Relaxed structures from a DFT study of Ta(N(CH3)2) adsorbed on Al-terminated Al3Ta(110) precovered with 17.2 Al per nm²

They can include metastable forms and reference structures, such as a clean host or a free molecule. Learned potentials proposed many of the starting structures, and made any amorphous part.

A slab (Al90C2H6NTa19), relaxed in rev-vdW-DF2 with the first 48 atoms held:
118
Lattice="10.8783 0 0 -2.7196 12.8247 0 0 0 30" pbc="T T F"
Al 1.36 2.138 6
Al 4.079 2.138 6
Al 6.799 2.138 6
Al 9.518 2.138 6
Al -1.36 6.412 6
Al 1.36 6.412 6
Al 4.079 6.412 6
Al 6.799 6.412 6
Al -1.36 10.687 6
Al 1.36 10.687 6
Al 4.079 10.687 6
Al 6.799 10.687 6
Al 0 0 7.36
Ta 2.72 0 7.36
Al 5.439 0 7.36
Ta 8.159 0 7.36
Ta 0 4.275 7.36
Al 2.72 4.275 7.36
Ta 5.439 4.275 7.36
Al 8.159 4.275 7.36
Al 0 8.55 7.36
Ta 2.72 8.55 7.36
Al 5.439 8.55 7.36
Ta 8.159 8.55 7.36
Al 1.36 2.138 8.72
Al 4.079 2.138 8.72
Al 6.799 2.138 8.72
Al 9.518 2.138 8.72
Al -1.36 6.412 8.72
Al 1.36 6.412 8.72
Al 4.079 6.412 8.72
Al 6.799 6.412 8.72
Al -1.36 10.687 8.72
Al 1.36 10.687 8.72
Al 4.079 10.687 8.72
Al 6.799 10.687 8.72
Ta 0 0 10.079
Al 2.72 0 10.079
Ta 5.439 0 10.079
Al 8.159 0 10.079
Al 0 4.275 10.079
Ta 2.72 4.275 10.079
Al 5.439 4.275 10.079
Ta 8.159 4.275 10.079
Ta 0 8.55 10.079
Al 2.72 8.55 10.079
Ta 5.439 8.55 10.079
Al 8.159 8.55 10.079
Al 1.362 2.136 11.434
Al 4.08 2.134 11.443
Al 6.805 2.137 11.421
Al 9.518 2.135 11.437
Al 1.365 6.412 11.434
Al 4.079 6.416 11.441
Al 6.803 6.415 11.423
Al 9.516 6.414 11.435
Al -1.36 10.686 11.44
Al 1.357 10.684 11.436
Al 4.077 10.688 11.443
Al 6.798 10.691 11.445
Ta -0.004 4.275 12.748
Ta 5.465 4.276 12.731
Ta 2.714 8.551 12.748
Ta -0.008 12.819 12.75
Ta 8.153 8.554 12.765
Ta 5.435 12.822 12.768
Al 0 0.001 12.938
Al -0.001 8.542 12.931
Al 5.428 8.57 12.909
Al 2.708 12.811 12.907
Al 2.729 4.272 12.968
Al 8.168 4.275 12.959
Al 6.799 2.07 14.107
Al 6.799 6.483 14.112
Al 1.383 2.142 14.152
Al 4.078 2.117 14.181
Al 9.524 2.15 14.172
Al -1.349 6.402 14.168
Al 1.385 6.402 14.153
Al 4.076 6.431 14.174
Al -1.378 10.671 14.18
Al 1.34 10.682 14.167
Al 4.06 10.694 14.19
Al 6.782 10.694 14.198
Al 5.754 4.273 15.361
Al 0.023 4.265 15.547
Al 8.092 0.007 15.632
Al 8.092 8.538 15.615
Al 2.617 8.577 15.579
Al -0.108 12.792 15.566
Al 5.343 8.647 15.815
Al 2.626 12.731 15.811
Al -0.089 8.532 15.888
Al 8.058 12.806 15.923
Al 2.927 4.276 16.034
Al 6.642 2.091 16.938
Al 9.469 2.204 16.941
Al 9.469 6.329 16.927
Al 6.65 6.452 16.936
Al 3.944 2.002 17.005
Al 1.258 2.117 16.954
Al 1.261 6.411 16.96
Al 3.949 6.546 17.015
Al -1.42 10.679 17.016
Al 1.287 10.67 17.006
Al 4.008 10.695 17.009
Al 6.738 10.668 17.019
Al 7.929 4.266 17.705
Ta 5.199 4.27 17.981
N 4.877 4.276 19.95
H 5.009 2.173 20.147
H 4.748 6.377 20.15
C 4.832 3.065 20.763
C 4.681 5.47 20.765
H 3.844 2.959 21.25
H 3.687 5.452 21.25
H 5.603 3.099 21.556
H 5.448 5.529 21.56

A slab (Al90C2H6NTa19), relaxed in rev-vdW-DF2 with the first 48 atoms held:
118
Lattice="10.8783 0 0 -2.7196 12.8247 0 0 0 30" pbc="T T F"
Al 1.36 2.138 6
Al 4.079 2.138 6
Al 6.799 2.138 6
Al 9.518 2.138 6
Al -1.36 6.412 6
Al 1.36 6.412 6
Al 4.079 6.412 6
Al 6.799 6.412 6
Al -1.36 10.687 6
Al 1.36 10.687 6
Al 4.079 10.687 6
Al 6.799 10.687 6
Al 0 0 7.36
Ta 2.72 0 7.36
Al 5.439 0 7.36
Ta 8.159 0 7.36
Ta 0 4.275 7.36
Al 2.72 4.275 7.36
Ta 5.439 4.275 7.36
Al 8.159 4.275 7.36
Al 0 8.55 7.36
Ta 2.72 8.55 7.36
Al 5.439 8.55 7.36
Ta 8.159 8.55 7.36
Al 1.36 2.138 8.72
Al 4.079 2.138 8.72
Al 6.799 2.138 8.72
Al 9.518 2.138 8.72
Al -1.36 6.412 8.72
Al 1.36 6.412 8.72
Al 4.079 6.412 8.72
Al 6.799 6.412 8.72
Al -1.36 10.687 8.72
Al 1.36 10.687 8.72
Al 4.079 10.687 8.72
Al 6.799 10.687 8.72
Ta 0 0 10.079
Al 2.72 0 10.079
Ta 5.439 0 10.079
Al 8.159 0 10.079
Al 0 4.275 10.079
Ta 2.72 4.275 10.079
Al 5.439 4.275 10.079
Ta 8.159 4.275 10.079
Ta 0 8.55 10.079
Al 2.72 8.55 10.079
Ta 5.439 8.55 10.079
Al 8.159 8.55 10.079
Al 1.367 2.142 11.443
Al 4.087 2.139 11.43
Al 6.795 2.132 11.437
Al 9.523 2.138 11.428
Al -1.361 6.415 11.438
Al 1.356 6.409 11.441
Al 4.073 6.408 11.437
Al 6.797 6.415 11.438
Al -1.352 10.684 11.444
Al 1.369 10.684 11.431
Al 4.076 10.691 11.437
Al 6.802 10.688 11.427
Ta 2.757 0.001 12.741
Ta 5.433 4.287 12.746
Ta 2.714 8.534 12.747
Ta 8.153 -0.001 12.806
Ta -0.003 4.269 12.752
Ta 8.156 8.555 12.751
Al 2.716 4.274 12.919
Al 8.152 4.309 12.906
Al -0.003 8.544 12.92
Al 5.431 8.517 12.903
Al -2.692 12.821 12.87
Al 5.449 0 12.979
Al 4.076 2.185 14.135
Al 9.483 2.209 14.13
Al 1.356 10.63 14.131
Al 6.766 10.615 14.128
Al 1.342 2.126 14.183
Al 6.788 2.21 14.157
Al 1.343 6.407 14.183
Al 4.062 6.395 14.18
Al 6.793 6.422 14.186
Al 9.513 6.418 14.179
Al 4.062 10.617 14.156
Al -1.371 10.694 14.182
Al 0.155 12.813 15.425
Al 7.628 0.003 15.617
Al -0.056 4.262 15.606
Al 5.386 4.301 15.586
Al 2.667 8.495 15.595
Al 8.116 8.576 15.602
Al 7.609 12.82 15.553
Al 2.625 4.279 15.836
Al 8.121 4.354 15.806
Al -0.077 8.511 15.824
Al 5.396 8.46 15.809
Al -1.557 11.025 16.946
Al 1.16 1.768 16.959
Al 3.995 2.231 17.005
Al 9.395 2.196 16.954
Al 6.758 2.312 16.981
Al 1.311 6.382 17.001
Al 4.031 6.375 16.999
Al 6.757 6.414 17.014
Al 9.475 6.441 17.007
Al 4.038 10.499 16.988
Al 1.274 10.564 17.005
Al 6.675 10.622 16.955
Al 2.689 12.814 17.295
Ta 0.116 12.804 18.141
H 0.29 0.031 19.973
N -0.328 12.796 20.075
H 1.745 12.725 20.511
C 1.091 0.001 20.724
C 0.774 12.75 21.033
H 0.999 0.891 21.374
H -1.771 11.927 21.354
H 3.482 0.815 21.689
H 0.705 11.848 21.668

A slab (Al90C2H6NTa19), relaxed in rev-vdW-DF2 with the first 48 atoms held:
118
Lattice="10.8783 0 0 -2.7196 12.8247 0 0 0 30" pbc="T T F"
Al 1.36 2.138 6
Al 4.079 2.138 6
Al 6.799 2.138 6
Al 9.518 2.138 6
Al -1.36 6.412 6
Al 1.36 6.412 6
Al 4.079 6.412 6
Al 6.799 6.412 6
Al -1.36 10.687 6
Al 1.36 10.687 6
Al 4.079 10.687 6
Al 6.799 10.687 6
Al 0 0 7.36
Ta 2.72 0 7.36
Al 5.439 0 7.36
Ta 8.159 0 7.36
Ta 0 4.275 7.36
Al 2.72 4.275 7.36
Ta 5.439 4.275 7.36
Al 8.159 4.275 7.36
Al 0 8.55 7.36
Ta 2.72 8.55 7.36
Al 5.439 8.55 7.36
Ta 8.159 8.55 7.36
Al 1.36 2.138 8.72
Al 4.079 2.138 8.72
Al 6.799 2.138 8.72
Al 9.518 2.138 8.72
Al -1.36 6.412 8.72
Al 1.36 6.412 8.72
Al 4.079 6.412 8.72
Al 6.799 6.412 8.72
Al -1.36 10.687 8.72
Al 1.36 10.687 8.72
Al 4.079 10.687 8.72
Al 6.799 10.687 8.72
Ta 0 0 10.079
Al 2.72 0 10.079
Ta 5.439 0 10.079
Al 8.159 0 10.079
Al 0 4.275 10.079
Ta 2.72 4.275 10.079
Al 5.439 4.275 10.079
Ta 8.159 4.275 10.079
Ta 0 8.55 10.079
Al 2.72 8.55 10.079
Ta 5.439 8.55 10.079
Al 8.159 8.55 10.079
Al 1.363 2.143 11.437
Al 4.072 2.136 11.431
Al 6.792 2.133 11.443
Al 9.514 2.137 11.428
Al 1.363 6.409 11.437
Al 4.071 6.415 11.43
Al 6.791 6.416 11.444
Al 9.516 6.412 11.427
Al -1.358 10.684 11.438
Al 1.366 10.691 11.437
Al 4.083 10.691 11.441
Al 6.8 10.685 11.438
Ta 5.402 4.273 12.741
Ta 2.726 8.565 12.747
Ta 0.006 12.812 12.746
Ta 8.161 0.006 12.752
Ta 0.006 4.276 12.806
Ta 8.162 8.544 12.751
Al 5.443 0 12.919
Al 8.132 4.279 12.871
Al 0.009 8.583 12.903
Al 5.442 8.555 12.92
Al -2.712 12.791 12.906
Al 2.71 4.274 12.979
Al 4.083 2.09 14.136
Al 9.554 2.066 14.13
Al -1.327 6.483 14.129
Al 4.084 6.469 14.131
Al 1.371 2.064 14.157
Al 6.817 2.147 14.181
Al 6.811 6.406 14.181
Al 1.377 6.481 14.157
Al -1.354 10.678 14.186
Al 1.378 10.704 14.18
Al 4.097 10.692 14.183
Al 6.805 10.681 14.179
Al 5.286 4.285 15.425
Al 8.215 0.012 15.606
Al 0.531 4.271 15.618
Al 8.707 4.278 15.557
Al 8.202 8.523 15.602
Al 2.774 8.604 15.595
Al 0.054 12.798 15.586
Al 0.045 8.637 15.809
Al 5.517 8.587 15.824
Al -2.681 12.745 15.807
Al 2.814 12.819 15.837
Al 6.996 6.079 16.945
Al 1.402 1.962 16.981
Al 4.164 2.042 17.005
Al 9.642 2.077 16.954
Al 6.997 2.499 16.955
Al -1.234 6.477 16.955
Al 4.167 6.533 17.004
Al 1.403 6.598 16.988
Al -1.317 10.684 17.014
Al 1.408 10.723 16.999
Al 4.129 10.716 17.001
Al 6.843 10.658 17.007
Al 2.751 4.284 17.299
Ta 5.329 4.293 18.139
H 7.893 4.146 19.956
N 5.797 4.293 20.068
H 3.731 4.454 20.511
C 7.098 4.215 20.71
C 4.702 4.392 21.029
H 7.28 5.111 21.333
H 7.158 3.327 21.367
H 4.678 3.508 21.693
H 4.811 5.296 21.657

A slab (Al90C2H6NTa19), relaxed in rev-vdW-DF2 with the first 48 atoms held:
118
Lattice="10.8783 0 0 -2.7196 12.8247 0 0 0 30" pbc="T T F"
Al 1.36 2.138 6
Al 4.079 2.138 6
Al 6.799 2.138 6
Al 9.518 2.138 6
Al -1.36 6.412 6
Al 1.36 6.412 6
Al 4.079 6.412 6
Al 6.799 6.412 6
Al -1.36 10.687 6
Al 1.36 10.687 6
Al 4.079 10.687 6
Al 6.799 10.687 6
Al 0 0 7.36
Ta 2.72 0 7.36
Al 5.439 0 7.36
Ta 8.159 0 7.36
Ta 0 4.275 7.36
Al 2.72 4.275 7.36
Ta 5.439 4.275 7.36
Al 8.159 4.275 7.36
Al 0 8.55 7.36
Ta 2.72 8.55 7.36
Al 5.439 8.55 7.36
Ta 8.159 8.55 7.36
Al 1.36 2.138 8.72
Al 4.079 2.138 8.72
Al 6.799 2.138 8.72
Al 9.518 2.138 8.72
Al -1.36 6.412 8.72
Al 1.36 6.412 8.72
Al 4.079 6.412 8.72
Al 6.799 6.412 8.72
Al -1.36 10.687 8.72
Al 1.36 10.687 8.72
Al 4.079 10.687 8.72
Al 6.799 10.687 8.72
Ta 0 0 10.079
Al 2.72 0 10.079
Ta 5.439 0 10.079
Al 8.159 0 10.079
Al 0 4.275 10.079
Ta 2.72 4.275 10.079
Al 5.439 4.275 10.079
Ta 8.159 4.275 10.079
Ta 0 8.55 10.079
Al 2.72 8.55 10.079
Ta 5.439 8.55 10.079
Al 8.159 8.55 10.079
Al 1.358 2.139 11.434
Al 4.085 2.138 11.433
Al 6.8 2.141 11.442
Al 9.523 2.139 11.423
Al -1.36 6.415 11.444
Al 1.359 6.412 11.44
Al 4.076 6.409 11.436
Al 6.797 6.412 11.443
Al -1.361 10.684 11.437
Al 1.363 10.687 11.434
Al 4.08 10.685 11.444
Al 6.805 10.687 11.422
Ta 8.187 0.001 12.729
Ta 5.434 4.277 12.748
Ta 2.711 8.544 12.749
Ta 2.717 0 12.75
Ta -0.005 4.281 12.764
Ta 8.155 8.542 12.767
Al 2.719 4.267 12.932
Al 8.149 4.296 12.905
Al 5.428 8.534 12.905
Al 0 8.551 12.94
Al 0.009 0 12.959
Al 2.732 12.822 12.967
Al 9.518 2.209 14.11
Al 6.797 10.615 14.105
Al 1.37 2.129 14.164
Al 4.105 2.132 14.153
Al 6.803 2.158 14.175
Al 1.342 6.396 14.178
Al 4.058 6.407 14.167
Al 6.78 6.419 14.19
Al 9.504 6.418 14.197
Al -1.355 10.697 14.169
Al 1.386 10.689 14.153
Al 4.085 10.667 14.181
Al 8.518 -0.001 15.361
Al 0.041 12.818 15.546
Al -0.066 4.27 15.615
Al 5.336 4.299 15.577
Al 2.611 8.514 15.563
Al 8.091 8.555 15.63
Al 8.066 4.381 15.807
Al 5.345 8.439 15.807
Al 2.628 4.264 15.885
Al -0.1 8.533 15.918
Al 2.98 12.821 16.016
Al 1.31 2.062 16.919
Al 3.982 2.134 16.948
Al 9.378 2.213 16.942
Al 6.65 10.607 16.946
Al 1.261 10.674 16.946
Al -1.411 10.754 16.933
Al 6.671 2.286 17.013
Al 1.296 6.406 17.015
Al 4.005 6.382 17.008
Al 6.728 6.413 17.016
Al 9.457 6.409 17.019
Al 3.946 10.528 17
Al 7.898 12.819 17.635
Ta 5.165 12.813 17.971
H 5.122 0.116 19.478
N 4.472 12.774 19.839
C 5.82 0.013 20.318
H 6.456 12.574 20.561
H 2.841 11.919 20.879
C 5.424 12.63 20.939
H 5.683 0.877 20.996
H 5.219 11.709 21.514
H 8.077 0.667 21.629

A slab (Al90C2H6NTa19), relaxed in rev-vdW-DF2 with the first 48 atoms held:
118
Lattice="10.8783 0 0 -2.7196 12.8247 0 0 0 30" pbc="T T F"
Al 1.36 2.138 6
Al 4.079 2.138 6
Al 6.799 2.138 6
Al 9.518 2.138 6
Al -1.36 6.412 6
Al 1.36 6.412 6
Al 4.079 6.412 6
Al 6.799 6.412 6
Al -1.36 10.687 6
Al 1.36 10.687 6
Al 4.079 10.687 6
Al 6.799 10.687 6
Al 0 0 7.36
Ta 2.72 0 7.36
Al 5.439 0 7.36
Ta 8.159 0 7.36
Ta 0 4.275 7.36
Al 2.72 4.275 7.36
Ta 5.439 4.275 7.36
Al 8.159 4.275 7.36
Al 0 8.55 7.36
Ta 2.72 8.55 7.36
Al 5.439 8.55 7.36
Ta 8.159 8.55 7.36
Al 1.36 2.138 8.72
Al 4.079 2.138 8.72
Al 6.799 2.138 8.72
Al 9.518 2.138 8.72
Al -1.36 6.412 8.72
Al 1.36 6.412 8.72
Al 4.079 6.412 8.72
Al 6.799 6.412 8.72
Al -1.36 10.687 8.72
Al 1.36 10.687 8.72
Al 4.079 10.687 8.72
Al 6.799 10.687 8.72
Ta 0 0 10.079
Al 2.72 0 10.079
Ta 5.439 0 10.079
Al 8.159 0 10.079
Al 0 4.275 10.079
Ta 2.72 4.275 10.079
Al 5.439 4.275 10.079
Ta 8.159 4.275 10.079
Ta 0 8.55 10.079
Al 2.72 8.55 10.079
Ta 5.439 8.55 10.079
Al 8.159 8.55 10.079
Al 1.368 2.134 11.431
Al 4.076 2.141 11.437
Al 6.802 2.138 11.427
Al 9.526 2.134 11.443
Al -1.353 6.416 11.443
Al 1.367 6.413 11.431
Al 4.076 6.407 11.437
Al 6.803 6.412 11.428
Al -1.364 10.684 11.441
Al 1.353 10.683 11.437
Al 4.077 10.69 11.438
Al 6.798 10.69 11.438
Ta 0.036 4.276 12.741
Ta 2.713 8.562 12.746
Ta -0.006 12.81 12.748
Ta 8.156 0.005 12.751
Ta 5.432 4.274 12.806
Ta 8.156 8.544 12.752
Al 8.185 4.271 12.872
Al -0.004 8.549 12.919
Al 5.432 8.583 12.906
Al 2.711 12.792 12.903
Al 8.156 12.819 12.92
Al 2.729 4.276 12.979
Al 1.355 2.081 14.131
Al 6.767 2.068 14.13
Al 1.356 6.459 14.136
Al 6.764 6.482 14.131
Al 4.062 2.069 14.157
Al 9.507 2.143 14.18
Al 9.5 6.403 14.18
Al 4.068 6.484 14.157
Al -1.377 10.682 14.183
Al 1.341 10.67 14.18
Al 4.073 10.696 14.186
Al 6.793 10.693 14.179
Al 0.149 4.264 15.424
Al 8.115 0.025 15.601
Al 4.911 4.278 15.619
Al 7.615 4.271 15.561
Al 8.102 8.538 15.606
Al 2.665 8.576 15.586
Al -0.054 12.771 15.595
Al -0.095 8.555 15.838
Al 5.4 8.629 15.807
Al 2.674 12.736 15.809
Al 8.08 12.786 15.825
Al 9.323 2.462 16.942
Al 1.272 2.015 17.005
Al 4.036 1.952 16.988
Al 6.674 2.072 16.956
Al 9.321 6.058 16.955
Al 1.275 6.507 17.005
Al 6.674 6.472 16.955
Al 4.037 6.586 16.981
Al -1.409 10.658 17.001
Al 1.311 10.651 16.999
Al 4.036 10.689 17.014
Al 6.755 10.716 17.007
Al 2.685 4.265 17.3
Ta 0.103 4.255 18.137
H 8.396 4.344 19.936
N -0.384 4.248 20.06
H 1.683 4.14 20.514
C 9.188 4.295 20.695
C 0.708 4.177 21.028
H 9.024 3.396 21.319
H 9.104 5.183 21.35
H 0.619 3.271 21.655
H 0.705 5.062 21.69
